DFT-PBEsol predicts that CaAgSn2 (space group P4/nmm) has a DOS near EF (about ±0.2 eV) of 0.483 states/eV per atom. MS2 predicts that monoclinic Hf1 N4 Ta3 (space group C2/m, no. 12) has a DOS near EF (about ±0.2 eV) of 0.291 states/eV per atom. DFT-PBEsol gives tetragonal Ga1 Ru8 (space group I4/mmm, no. 139) (at the lattice parameters of Cu8Ga) a DOS near EF (about ±0.2 eV) of 0.689 states/eV per atom, a Hill shear modulus of 260.6 GPa, a Hill-averaged Young's modulus of 680.3 GPa, a C11 of 981.2 GPa, a C12 of 331.9 GPa and a C13 of 445.4 GPa. DFT (LDA) predicts that tetragonal Ge2 Hf2 Ru1 (space group P4/mbm, no. 127) has a DOS near EF (about ±0.2 eV) of 0.305 states/eV per atom. DFT-HSE06 gives cubic Bi1 Mg6 N1 Sb1 (space group F-43m, no. 216) (biaxially strained by +3% in the (001) plane) a DOS near EF (about ±0.2 eV) of 0.289 states/eV per atom. DFT-PBEsol predicts that hexagonal C2 Ge1 P1 Ti4 (space group P-6m2, no. 187) (ε_[11-20] = -1%, uniaxial) has a DOS near EF (about ±0.2 eV) of 0.386 states/eV per atom, a strain energy of 1.091 meV per atom and a tension-positive uniaxial stress of -2.729 GPa. DFT-PBEsol predicts that Y4FeZn3 (space group P4/mmm) has a DOS near EF (about ±0.2 eV) of 1.126 states/eV per atom, a spin polarization near the Fermi level of -27.67 %, a Hill shear modulus of 30.12 GPa, a Hill-averaged Young's modulus of 78.39 GPa, a C11 of 95.73 GPa and a C12 of 48.91 GPa. DFT-PBEsol gives tetragonal Ag3 Co3 Cu1 Ir1 (space group P-4m2, no. 115) a DOS near EF (about ±0.2 eV) of 1.065 states/eV per atom, a spin polarization near the Fermi level of -65.86 %, a largest atomic spin magnetic moment of 1.793 μB, a uniaxial magnetocrystalline anisotropy constant Ku (positive for easy axis) of 0.870 MJ/m³ and an orbital part of the moment on the most strongly magnetic element of 0.087 μB. DFT-r2SCAN gives tetragonal Ba1 Bi1 Sr1 (space group I4/mmm, no. 139) (at the lattice parameters of SrBaSb) a DOS near EF (about ±0.2 eV) of 0.359 states/eV per atom. DFT-PBEsol predicts that layered perovskite Sr2MoO4 (space group I4/mmm) has a DOS near EF (about ±0.2 eV) of 0.357 states/eV per atom. r2SCAN+D3(BJ) gives FeCl4 (space group I-42m) a DOS near EF (about ±0.2 eV) of 0.948 states/eV per atom, a spin polarization near the Fermi level of 99.96 % and a largest atomic spin magnetic moment of 3.421 μB. DFT-HSE06 predicts that trigonal Mg2 Sn1 Y3 (space group P-3m1, no. 164) ((0001) biaxial strain, ε∥ = +2.4%, ε⊥ = 0) has a DOS near EF (about ±0.2 eV) of 0.469 states/eV per atom. DFT (LDA) predicts that cubic Co1 Hf1 Ir1 Sc1 (space group F-43m, no. 216) (biaxially strained by +1% in the (110) plane) has a DOS near EF (about ±0.2 eV) of 0.757 states/eV per atom, a Fermi velocity averaged over the Fermi surface of 3.783 10⁵ m/s, a spin polarization near the Fermi level of -7.80 %, a largest atomic spin magnetic moment of 0.369 μB, a strain energy of 2.197 meV per atom and an average in-plane stress (tensile positive) of 2.371 GPa. AM05 predicts that Au4Ga3Bi3 (space group P3m1) has a DOS near EF (about ±0.2 eV) of 0.386 states/eV per atom. DFT-HSE06 predicts that tetragonal Ge1 In1 Pt5 (space group P4/mmm, no. 123) has a DOS near EF (about ±0.2 eV) of 0.339 states/eV per atom, a Hill shear modulus of 74.54 GPa, a Hill-averaged Young's modulus of 200.2 GPa, a C11 of 287.1 GPa, a C12 of 192.2 GPa and a C13 of 165.6 GPa. DFT-PBEsol predicts that orthorhombic Ge1 W5 (space group Cmmm, no. 65) has a DOS near EF (about ±0.2 eV) of 0.700 states/eV per atom. DFT-r2SCAN gives orthorhombic Mo1 Si3 Ta4 (space group Cmmm, no. 65) (under 2 GPa pressure) a DOS near EF (about ±0.2 eV) of 0.531 states/eV per atom. DFT-r2SCAN predicts that hexagonal Ag1 Au3 In3 Pd2 (space group P-62m, no. 189) (remark: doubtful) has a DOS near EF (about ±0.2 eV) of 0.320 states/eV per atom. DFT-PBEsol predicts that Ru3Ni2Cu (space group P4mm) (-0.75% biaxial strain in the (001) plane) has a DOS near EF (about ±0.2 eV) of 1.210 states/eV per atom, a strain energy of 1.319 meV per atom and an average in-plane stress (tensile positive) of -2.267 GPa. DFT (LDA) predicts that tetragonal Fe1 Ga2 Mn1 Ni4 (space group P4/mmm, no. 123) has a DOS near EF (about ±0.2 eV) of 0.764 states/eV per atom, a spin polarization near the Fermi level of -51.27 %, a Hill shear modulus of 76.41 GPa, a Hill-averaged Young's modulus of 204.3 GPa, a C11 of 272.9 GPa and a C12 of 155.6 GPa. HSEsol gives trigonal In1 Te2 (space group P-3m1, no. 164) (biaxially strained by -1% in the (10-10) plane) a DOS near EF (about ±0.2 eV) of 0.482 states/eV per atom and a Fermi velocity averaged over the Fermi surface of 8.561 10⁵ m/s. DFT-r2SCAN gives hexagonal Co3 Ni1 (space group P63/mmc, no. 194) (ε_[1-100] = -0.8%, uniaxial) a DOS near EF (about ±0.2 eV) of 0.546 states/eV per atom, a spin polarization near the Fermi level of -55.38 % and a largest atomic spin magnetic moment of 1.846 μB. DFT-PBEsol gives Au8Al (space group C2/m) (remark: doubtful) a DOS near EF (about ±0.2 eV) of 0.329 states/eV per atom. DFT-PBEsol predicts that orthorhombic Cu7 Ni2 (space group Immm, no. 71) has a DOS near EF (about ±0.2 eV) of 0.707 states/eV per atom, a Hill shear modulus of 66.81 GPa, a Hill-averaged Young's modulus of 178.6 GPa, a Hill-averaged Poisson ratio of 0.337, a longitudinal sound velocity vl (polycrystalline) of 5.380 km s⁻¹ and an aggregate shear-wave velocity VS of 2.669 km s⁻¹. DFT (LDA) gives tetragonal As1 Te1 U1 (space group P4/nmm, no. 129) (biaxially strained by +4.5% in the (001) plane) a DOS near EF (about ±0.2 eV) of 3.011 states/eV per atom, a spin polarization near the Fermi level of 87.41 % and a largest atomic spin magnetic moment of 1.969 μB. Experiment gives unstrained As1 Te1 U1 (I4/mmm) an ordered moment of 1.29 μB (for U, neutron diffraction). DFT (LDA) gives rhombohedral indium(III) selenide (space group R-3m, no. 166) (under 2 GPa pressure) (remark: doubtful) a DOS near EF (about ±0.2 eV) of 0.836 states/eV per atom. DFT-r2SCAN gives VPSe (space group Immm) (+2.25% biaxial strain in the (001) plane, other dimensions held) a DOS near EF (about ±0.2 eV) of 0.348 states/eV per atom, a spin polarization near the Fermi level of 59.93 %, a largest atomic spin magnetic moment of 0.998 μB, a strain energy of 12.06 meV per atom and an average in-plane stress (tensile positive) of 5.487 GPa. vdW-DF2 predicts that trigonal Al1 Ge1 Sb1 (space group P-3m1, no. 164) has a DOS near EF (about ±0.2 eV) of 0.116 states/eV per atom. rMS-RPBEl predicts that triclinic Au1 Br6 Se2 (space group P-1, no. 2) (under 1 GPa pressure) has a DOS near EF (about ±0.2 eV) of 0.316 states/eV per atom. WC predicts that tetragonal Au3 Bi1 (space group I4/mmm, no. 139) has a DOS near EF (about ±0.2 eV) of 0.429 states/eV per atom and a Fermi velocity averaged over the Fermi surface of 6.632 10⁵ m/s. DFT-PBEsol gives tetragonal dinickel boride (space group I4/mcm, no. 140) a DOS near EF (about ±0.2 eV) of 0.612 states/eV per atom. HISS predicts that SiTe2 (space group P63/mmc) (remark: doubtful) has a DOS near EF (about ±0.2 eV) of 0.481 states/eV per atom.